Formula  Symmetry  System  Method  Result
RhAu7  Fm-3m  (110) surface  r2SCAN+rVV10  work function 5.2 eV
LaNi₂In₂ intermetallic  C2/m, monoclinic  -  PBEsol  bulk modulus B0 87 GPa
Heusler Cu₂ZrAl  Fm-3m, cubic  -  r2SCAN  ΔEf -0.4 eV atom⁻¹
zirconium titanium silicide Zr₂Ti₃Si₄  P2₁/c, monoclinic  (100) facet  r2SCAN  surface energy γ 2.0 J m-2
Cu2HgIn2S5  Cm  -  r2SCAN+rVV10  total magnetic moment per atom 0.0 μB per atom
bismuth phosphide BiP₅  Cmc2₁, orthorhombic  -  r2SCAN+rVV10  total magnetic moment per atom 0.0 μB per atom
HfOsGe  P-62m  -  r2SCAN  total magnetic moment per atom 0.0 μB per atom
yttrium ruthenium silicide YRu₃Si₂  P6/mmm, hexagonal  -  r2SCAN  density ρ 7.77 g/cc; energy above the lowest-energy combination of other phases 113 meV/atom; E_coh 6.09 eV atom⁻¹; total DOS at the Fermi energy 0.59 per eV per atom
magnesium zirconium titanium oxide Mg₄ZrTi₅O₁₆  P1, triclinic  -  r2SCAN  bulk modulus B0 124 GPa
RuIrO4  Cmmm  -  r2SCAN  shear modulus 108 GPa; tensile modulus 288 GPa
alpha-NaAlO2  R-3m  -  r2SCAN+rVV10  V/N 9 A^3/atom
perovskite CaRuO₃  -  -  r2SCAN  density ρ 5.54 g/cc; E_coh 5.46 eV atom⁻¹; total DOS at the Fermi energy 0.365 per eV per atom